Simulation summary

Ir(EtCp)(cod) adsorbed on Ir(211) precovered with 7.7 O per nm², 1.82 nm² cell, cod: 1,5-cyclooctadiene by rev-vdW-DF2 → smallest bond length between C of the adsorbate and Ir of the surface 2.25 Å, max. C-C bond length (adsorbate) 1.54 Å, length of the longest Ir-C bond within the adsorbed species 2.40 Å